pre-reaction complex of the gas-phase oxidative addition RhCl(PF₃) + CH₃OH → RhH(CH₃O)Cl(PF₃), in the S = 1 spin state | PBE0-D3(BJ)//ωB97X-D3(BJ) (remark: not checked against measurements) | enthalpy minus the summed enthalpies of the isolated reactants, all at 298 K -65.3 kJ/mol
clean W(110) surface after uptake of 7.1 S atoms/nm², 0.85 nm² supercell | r²SCAN+rVV10 (remark: from a provisional projection) | average ICOHP of the S-W bonds for added S coordinated to 3 W -3.40 eV | ICOBI-derived mean bond order of S–W bonds formed by added S having 3 W in the first coordination shell 0.55
ZnO (P63mc), Zn vacancy at the threading screw (c-type) dislocation, Burgers vector [0001], line along [0001], lowest core structure found, one defect per 10.4 Å of line | HSE06 on r²SCAN geometries (remark: not checked against measurements) | equilibrium charge state q at the dislocation core for EF = E_VBM + Eg/2 0.00 e | most stable charge state in the bulk with the Fermi level at mid-gap -2 e | Fermi level above the bulk VBM at which the defect at the core changes between charge states +2 and +1 0.88 eV | Fermi level above the bulk VBM at which the defect at the core changes between charge states +1 and 0 1.13 eV | Fermi level above the bulk VBM at which the defect at the core changes between charge states 0 and -2 2.17 eV | Fermi level above the bulk VBM at which the defect in the bulk changes between charge states 0 and -1 0.66 eV
reaction Ir(MeCp)(chd)* → Ir(chd)* + (MeCp)* on Ir(111) precovered with 7.4 O per nm², 1.61 nm² cell, chd: 1,3-cyclohexadiene | harmonic transition-state theory on RPBE//rev-vdW-DF2 (remark: an adsorbed state may be short-lived; the path may rise further; only an estimate, as no saddle converged; may be too fast, as any rise to the separated fragments isn't counted; the reactant is unbound in this method, so this means little) | log10 of the forward rate coefficient in s⁻¹ at 200 °C 0.2 | log10 of the forward rate coefficient in s⁻¹ at 300 °C 2.4 | log10 of the forward rate coefficient in s⁻¹ at 400 °C 4.0
hexagonal titanium silicon carbide (P6₃/mmc, No. 194), Sn diffusion by exchange with a vacancy, Si-site substitutional–vacancy pair, vacancy also on the Si site | optB86b-vdW on r²SCAN geometries (remark: not checked against measurements; activation energies built on it missed their lab check) | Em in the (001) plane 0.85 eV | maximum saddle-point energy of the dopant-moving jumps, with the lowest dopant–vacancy pair as zero 0.85 eV
the gas-phase reaction Mg(Me-amd)2 → Mg(Me-amd) + Me-amd, Me-amd: N,N'-dimethylacetamidinato | a collision-limit estimate on PBE0-D3(BJ) (remark: not checked against measurements) | log10 of the upper-bound first-order rate constant (s⁻¹) in the high-pressure limit at 200 °C -24.6 | log10 of the upper-bound first-order rate constant (s⁻¹) in the high-pressure limit at 300 °C -16.7 | log10 of the upper-bound first-order rate constant (s⁻¹) in the high-pressure limit at 400 °C -11.1
bare (111) face of Cu₂O, surface O atom (bonded to 3 Cu, and to Hf of the adsorbate; 0.1 Å above the adsorbate-free surface's top heavy atom) beside reacted Hf(MeCp)2Me(OMe) (split into C13H17HfO (on O) and CH3 (on Cu)), adsorption density 0.81 nm⁻² | r²SCAN ΔSCF on r²SCAN+rVV10 geometries (remark: its lab check passed, but had no case like this; another termination may be more stable; the surface is metastable, as it has a lower form; includes a rearrangement of the slab; other products may be lower) | O 1s BE (vs. E_vac of the adsorbate-free surface, one-point calibration to experiment) 536.10 eV | O 1s core-level shift with respect to the substrate line 0.36 eV | initial-state O 1s chemical shift referenced to the substrate signal 0.11 eV | final-state contribution to the O 1s core-level shift relative to the substrate peak 0.25 eV
gas-phase ligand-exchange reaction MoCl₄ + Al(C₂H₅)₃ → Mo(C₂H₅)Cl₃ + Al(C₂H₅)₂Cl | PBE0-D3(BJ)//ωB97X-D3(BJ) (remark: not checked against measurements) | molar reaction enthalpy ΔrH at T = 298 K -79.6 kJ/mol
amorphous-phase GeSe₂, reaction Ge-Se + HF → Ge-F + H-Se of one molecule with one Ge-Se bond, one bond chosen as representative, 2.37 Å long, coordination 4 Se at the attacked Ge and 2 Ge at the leaving Se, angle at that Se 98° | PBE0-D3(BJ) on r²SCAN+rVV10 geometries (remark: a learned potential made the glass) | theoretical zone-centre energy gap of the cell prior to the molecule's arrival 2.25 eV | theoretical Γ-point electronic gap of the cell in the initial state (molecule in place, not yet reacted) 2.20 eV | theoretical Γ–Γ gap of the periodic cell in the product configuration 2.26 eV
adsorbate-free Ru(0001), band of the skeletal bend at W bonded to five F and three Ru (mixed with the Ru-F stretch of F bonded to Ru and W; the lower in wavenumber of 2 such; one mode per cell) at the reacting site after the step WF6 → WF5* + F*, 1.0 nm² surface cell | r²SCAN+rVV10 (remark: not checked against measurements; the product may have lower forms) | out-of-plane IR intensity per cell 2.6 km/mol
Co (Fm-3m), step along [011] on the (100) surface, unreconstructed, one layer high, from the vicinal (3 -1 1) surface with terraces 3.7 Å wide | PBEsol | reduction in step energy per period due to relaxation 43 meV | number of extra broken bonds per step period relative to the terraces (2.94 Å cutoff) 1 | periodicity L along the step direction 2.45 angstrom | step height 1.73 angstrom
B1 magnesium oxide, missing O atom paired with a N dopant on an O site, charge 0, spin 1/2, about C2v symmetry, nucleus: O with 6 Mg at 2.06 to 2.14 Å, 3.68 Å from the atom with the most spin, mean of 4 alike | r²SCAN on HSE06 geometries (remark: in a test radical the isotropic part was over 25% off the all-electron value) | isotropic ¹⁷O hyperfine constant A_iso -8.10 MHz | ¹⁷O dipolar hyperfine coupling T (A∥ = a_iso + 2T) -2.20 MHz
cubic hafnium carbide (Fm-3m, No. 225), interstitial Cl atom, kick-out configuration with Cl on the C site, in equilibrium with 1 bar HCl and 1 bar H₂, provided no compound precipitates | RPBE on rescaled r²SCAN geometries (remark: not checked against measurements) | log10 of the chlorine solubility (atoms per host atom) at 100 °C -79.2 | log10 of the chlorine solubility (atoms per host atom) at 400 °C -45.7 | log10 of the chlorine solubility (atoms per host atom) at 800 °C -30.0
(0001) surface of β-Si₃N₄ bearing 6.0 NH₂ and 6.0 NH per square nanometer, band of the rock of CH2 bonded to C and N (mixed with the rock of CH3 bonded to C; one mode per cell) at the reacting site after the step N-H* + Hf(NEtMe)4 → N-Hf(NEtMe)3* + HNEtMe, 1.5 nm² surface cell | PBEsol (remark: not checked against measurements; the product may have lower forms) | out-of-plane IR intensity per cell 0.1 km/mol
a 3-atom Nb cluster on θ-TaN(0001), with a full layer of NH in the places of the next N, unreacted with the surface | RPBE (remark: the same calculation in r2SCAN+rVV10 missed its lab check; rests on an intact structure that is metastable against reacting with the surface; an idealized termination) | total energy difference, heaped or upright configuration minus flat-lying configuration -0.25 eV
cubic indium phosphide (F-43m, No. 216), interstitial H atom paired with a Mg dopant on an In site, minimum-energy configuration at every charge state | HSE06 | ΔEf (q = 0) at a hydrostatic volume change ΔV/V0 = -1.5% 57 meV | ΔEf (q = 0) at a hydrostatic volume change ΔV/V0 = +1.5% -57 meV | change in defect formation energy at +2% biaxial strain in the (001) plane, most favorable orientation, charge state 0 -89 meV | change in defect formation energy at -1% strain under uniaxial stress along [110] for charge state 0, most favorable orientation 14 meV | change in defect formation energy at +1% strain under uniaxial stress along [110] for charge state 0, most favorable orientation -25 meV
4H-silicon carbide, C antisite on the Si site paired with an Al dopant on a Si site, kk configuration on the Si sublattice in 4H, 0 charge state, total spin 1/2, near-C1 symmetry | HSE06 | net unpaired spin on all aluminum atoms combined 0.05 electrons | net unpaired spin on all carbon atoms combined 0.92 electrons | net unpaired spin on all silicon atoms combined 0.03 electrons
2H-aluminum nitride, Zr dopant on an Al site paired with a Zn dopant on an Al site, charge +1, spin 1/2, about Cs symmetry, nucleus: N with 4 Al at 1.89 Å, 2.92 Å from the atom with the most spin, mean of 2 alike | PBEsol on HSE06 geometries | a_iso(¹⁴N) 1.69 MHz | ¹⁴N anisotropic hyperfine constant b (A∥ = a + 2b) 2.60 MHz | quadrupolar coupling constant CQ for nitrogen-14 0.31 MHz | net spin within the atom's Voronoi cell 0.049 electrons
rutile tin dioxide, Al dopant on a Sn site, charge state -1 | r²SCAN + T-matrix (remark: not checked against measurements; the defect's scattering is probably a little low; a charged defect's resonance can depend on the cell's size) | lowest-lying phonon scattering resonance frequency, phase-shift derived, sharp or broad 4.6 THz
B diffusion along the Σ = 5 symmetrical [001] tilt boundary on the (210) plane in body-centred cubic Mo | PBEsol (remark: the same calculation in r2SCAN missed its lab check) | ΔE_sub of B relative to the most stable B state there 0.00 eV
adlayer of NiCp on Al-terminated NiAl(100), supercell area of 1.49 nm² | optB88-vdW//rev-vdW-DF2 (remark: not checked against measurements; a forced packing, past saturation) | mean energy of formation per adsorbate from Ni(s), CH₄(g) and H₂(g) at 5.4 per nm² 5.06 eV
the reaction SiH2Cl2* → SiH2Cl* + Cl* on Si-terminated tetragonal WSi2(112) precovered with 6.4 Br per nm², 1.24 nm² cell | r²SCAN+rVV10//rev-vdW-DF2 (remark: the same calculation in rev-vdW-DF2 missed its lab check on clean surfaces' barriers; the surface itself rearranges; an adsorbed state may be short-lived; the layer has a lower arrangement that the search missed) | reaction barrier measured from the adsorbed reactant 2.03 eV
substitutional Ir at the Ni site 3.3 Å below the Ni/Si-terminated NiSi(010) surface, axes chosen so that b < a < c | RPBE on rescaled rev-vdW-DF2 geometries (remark: the same calculation in rev-vdW-DF2 missed its lab check on pure metals) | substitution energy ΔE_sub (Ir source: solid Ir, Ni sink: bulk ferromagnetic Ni) -0.42 eV | segregation energy E_seg with respect to the same type of site at a depth of 5.0 Å (negative if this site is favoured) -0.01 eV
bare, unpassivated (001) surface of the C54 polymorph of TiSi₂, Cl atom (in CH3Cl2Si; bonded to Si, and to Ti of the surface; one of 2 alike) of reacted SiMeCl3 (split into CH3Cl2Si (on Si and Ti) and Cl (on Ti)), adsorption density 0.64 nm⁻² | r²SCAN on r²SCAN+rVV10 geometries (remark: the thin slab distorts; the surface is metastable, as it has a lower form; other products may be lower) | net Bader charge of the chlorine atom in the ground state -0.77 e | Cl Bader charge (core-hole state, incl. hole charge) -0.11 e | extra electrons in the adsorbate's Bader volumes with the core hole relative to the ground state (overestimate of charge transfer) 0.51